bare W(110), reaction [C6H5N]H* + Ta(NtBu)(NMe2)3 → [C6H5N]Ta(NtBu)(NMe2)2* + HNMe2 (Ta(NtBu)(NMe2)3 = (tert-butylimido)tris(dimethylamido)tantalum) at a full inhibitor layer of aniline (bound by aniline → C6H6N* + ½ H2; 2.7 per nm²), less one molecule per cell,, 1.48 nm² cell by r2SCAN+rVV10 (remark: not checked against measurements) => energy change of reaction from isolated reactants to adsorbed products -1.27 eV, reaction energy from the separated reactants to the separated products -0.96 eV
bare TiN(100) slab, reaction Mo(CO)6 → Mo(CO)5* + CO* at a full inhibitor layer of trimethoxy(phenyl)silane (bound by SiPh(OMe)3 → SiC8H11O2* + CH3O*; 1.1 per nm²), in-plane cell area 1.78 nm² by optB88-vdW//r2SCAN+rVV10 (remark: not checked against measurements) => energy change of reaction from isolated reactants to adsorbed products -1.83 eV
OH-terminated amorphous HfO$_{2}$ (6.7 OH nm⁻²), reaction Si3H8 → SiH2(SiH3)* + SiH3*, in-plane cell area 1.19 nm² by HSE06-D3(BJ)//r2SCAN+rVV10 (remark: not checked against measurements; one patch of a glass that a learned potential made; other bonds change too) => energy change of reaction from isolated reactants to adsorbed products -0.80 eV
amorphous SiO2 with 4.1 OH per nm², reaction O-H* + Cu(hfac)2 → O-Cu(hfac)* + Hhfac (Cu(hfac)2 = bis(hexafluoroacetylacetonato)copper) at a full inhibitor layer of (dimethylamino)trimethylsilane (bound by SiMe3(NMe2) + H* → SiC3H9* + C2H7N; 2.8 per nm²), less one molecule per cell,, 1.45 nm² cell by rev-vdW-DF2//r2SCAN+rVV10 (remark: not checked against measurements; one patch of a glass that a learned potential made; the slab has a lower form) => energy change of reaction from isolated reactants to adsorbed products 0.31 eV, reaction energy from the separated reactants to the separated products 0.78 eV
bare Cu(111), reaction CoCp(CO)2 → Co(CO)2* + C5H5* (CoCp(CO)2 = dicarbonyl(cyclopentadienyl)cobalt), 0.88 nm² cell by optB88-vdW//r2SCAN+rVV10 (remark: not checked against measurements; its electronic state is in doubt; the path was followed in a higher electronic state) => energy change of reaction from isolated reactants to adsorbed products -0.77 eV
bare Ru(0001) slab, reaction Co(iPr-amd)2 → Co(iPr-amd)* + iPr-amd* (Co(iPr-amd)2 = bis(N,N'-diisopropylacetamidinato)cobalt), in-plane cell area 1.57 nm² by r2SCAN+rVV10 (remark: not checked against measurements) => annealed-surface reaction energy, separated reactants to adsorbed products -4.24 eV